First-principles data

When InAlO3 (C2/m) (at 2 GPa) is calculated with PBE, the longest distance from Al to its first shell of neighbours is 1.810 Å and the change in volume is -1.381 %.
When orthorhombic AlIn₂AsSb₂ (Imm2, #44) (at a pressure of 3 GPa) is calculated with r2SCAN, the longest distance from Al to its first shell of neighbours is 2.622 Å and the change in volume is -5.017 %.